First-principles data

| Crystal | Space group | Theory | Result |
|---|---|---|---|
| Mn2V3F10 | C2/m | r2SCAN+U | net magnetic moment μ 0.1 Bohr magnetons per atom |
| CsInTe2 | I4/mcm | r2SCAN+rVV10 | pressure coefficient of the mean refractive index 63.88 10⁻³ per GPa; max. stress optical coefficient (SOC) 74.42 per TPa; max. AOFM for longitudinal acoustic waves 170.10 10⁻¹⁵ s³/kg; Brillouin figure (n⁷p²/ρv)_max 1642 10⁻⁹ m² s/kg |